Calculated properties

crystal; space group; case; theory; result; measured
In2GaPAs2; Cm; biaxially strained by +1% in the (001) plane; DFT (PBEsol); "distance from Ga to its farthest first-shell neighbor 2.494 Å; strain along the (001) plane normal -0.850 %"; -
alpha-Fe; -; -; DFT (PBE); bulk modulus 193 GPa; bulk modulus 169.8 GPa (bcc)
AgSbSeTe; P3m1; biaxially strained by +1% in the (0001) plane; DFT (PBE); strain along the (0001) plane normal -1.012 %; -
zinc-blende GaSb; -; biaxially strained by +4.5% in the (001) plane, cell otherwise fixed; MACE-MPA-0 (machine-learned potential); lowest Γ-point phonon frequency excluding acoustic modes (imaginary reported as negative) 176.4 cm^-1; -